Within HSE06, magnesium-site lead (PbMg) in post-perovskite MgGeO$_3$ (space group Cmcm, No. 63) (1-in-6 replacement) (remark: doubtful: it includes the strain energy of another functional's geometry) is found to have a substitution energy of 5.92 eV.
Co$_2$Al$_2$Ge (space group P$\bar{3}$m1, No. 164) was studied in r2SCAN, where its density of states within about 0.4 eV of the Fermi level equals 0.589 states/eV per atom.
Within rev-vdW-DF2, ordered Hf$_{2.5}$Zr$_{0.5}$CN$_2$ (space group P$\bar{3}$m1, No. 164) is found to have a density of states within about 0.4 eV of the Fermi level of 0.257 states/eV per atom.
Within PBEsol, a neutral missing boron atom (VB) (next to 1 B) in W$_3$RhB$_3$ (space group Cmcm, No. 63) (42-atom supercell, referenced to the pure elements) is found to have a formation energy of 1.28 eV.